A surface W atom (bonded to H and 10 W, and to 2 C of the adsorbate; 0.1 Å above the adsorbate-free surface's top heavy atom; one of 2 alike) beside reacted AlEt3 (split into C2H5Al (on W) and 2 × C2H5 (on W)) on W(110) (clean surface) (coverage 0.88 per nm²) was studied in RPBE ΔSCF on r2SCAN+rVV10 geometries (remark: its lab check passed, but had no case like this; other products may be lower), where its W 4f7/2 core-level binding energy relative to EF (calibrated against one experimental peak) equals 31.40 eV and its XPS chemical shift of W 4f7/2 from the substrate component equals 0.01 eV.